DFT results

With r2SCAN+rVV10, we obtain for SrK2Cl4 (space group #122) a net magnetic moment μ of 0.00 μ_B/atom.
With r2SCAN+rVV10, we obtain for In2Te (space group I4/mmm) a formation energy from the elements of -0.13 eV/atom. As measured, In2Te (orthorhombic, Pnnm) has a formation enthalpy of -79.9 kJ/mol (298 K).
With DFT-r2SCAN, we obtain for cubic OsBaO3 a ρ_calc of 9.54 g/cm³, an E_compound − E_competing phases of 92 meV/atom, a cohesive energy (E_coh) of 5.64 eV/atom and a total DOS at the Fermi energy of 0.31 per eV per atom.
Calculations on Ru2NbLi (space group #225) with PBEsol with the coupling to phonons yield a Sommerfeld constant γ of 16.63 mJ/(mol K²).